First-principles data

Task: estimate the r2SCAN result for tetragonal SrRhO3 (space group I4/mcm).
Answer: largest atomic moment 0.53 μB, magnetisation 0.20 T, size of the spin polarisation at Fermi level 94 % and lead of parallel spins over the best other order 17 meV per magnetic atom

Q: What does r2SCAN give for monoclinic Hf2Zr2Co2In5 (space group P2/m)?
A: The largest atomic moment is 0.98 μB, the magnetisation is 0.00 T, the size of the spin polarisation at Fermi level is 0.00 % and the lead of parallel spins over the best other order is -27 meV per magnetic atom.

Q: What does r2SCAN give for orthorhombic GdRu2Si (space group Cmcm) (remark: the magnetic order is undecided)?
A: The largest atomic moment is 7.07 μB, the magnetisation is 0.00 T, the size of the spin polarisation at Fermi level is 0.00 % and the lead of parallel spins over the best other order is -3 meV per magnetic atom.

Task: estimate the r2SCAN result for triclinic Be35NiSe36 (space group P1).
Answer: largest atomic moment 1.39 μB, magnetisation 0.00 T and lead of parallel spins over the best other order -4 meV per magnetic atom

Task: estimate the r2SCAN+rVV10 result for tetragonal Cu15Mg8Ge8NbTe32 (space group I-4) (remark: the magnetic order is undecided).
Answer: largest atomic moment 0.78 μB, magnetisation 0.01 T, size of the spin polarisation at Fermi level 2 % and lead of parallel spins over the best other order 0.0 meV per magnetic atom

Q: What does r2SCAN give for tetragonal Mg2MnIr5B2 (space group P4/mbm)?
A: The largest atomic moment is 3.42 μB, the magnetisation is 0.00 T, the size of the spin polarisation at Fermi level is 0.00 % and the lead of parallel spins over the best other order is -127 meV per magnetic atom.

Task: estimate the r2SCAN+U+rVV10 result for MnGe2Se4 (space group C2/m).
Answer: largest atomic moment 4.45 μB, magnetisation 0.00 T and lead of parallel spins over the best other order -20 meV per magnetic atom

Q: What does r2SCAN+U give for Sc11W12SbO48 (space group P2/m) (remark: the magnetic order is undecided)?
A: The largest atomic moment is 0.45 μB, the magnetisation is 0.16 T and the lead of parallel spins over the best other order is -2 meV per magnetic atom.

Q: What does r2SCAN give for orthorhombic BaLaSi2 (space group Cmcm)?
A: The largest atomic moment is 0.08 μB, the magnetisation is 0.00 T and the size of the spin polarisation at Fermi level is 0.00 %.

Task: estimate the r2SCAN result for MnPd2 (space group Pnma).
Answer: largest atomic moment 4.16 μB, magnetisation 0.00 T, size of the spin polarisation at Fermi level 0.00 % and lead of parallel spins over the best other order -88 meV per magnetic atom
Experiment gives it an ordered moment of 4 μB (orthorhombic, powder, for Mn, sample with 32 at% Mn, neutron diffraction).

Task: estimate the r2SCAN result for Y2ThIr (space group Pnma) (remark: the magnetic order is undecided).
Answer: largest atomic moment 0.05 μB, magnetisation 0.05 T and size of the spin polarisation at Fermi level 11 %

Q: What does HSEsol give for Li24FeNb7O32 (space group R3m) (remark: the magnetic order is undecided)?
A: The largest atomic moment is 2.44 μB and the magnetisation is 0.06 T.